Computed values

We ran PET-OMAD-S (machine-learned potential) on Au1 La1 Pd2 (space group R-3m) and found that its elastic stiffness c44 is 4.11 GPa, its Poisson's ratio (Hill) is 0.412, its polycrystalline longitudinal sound velocity is 2.888 km/s, its polycrystalline shear wave velocity is 1.114 km/s and its θD from elastic constants is 135.8 K.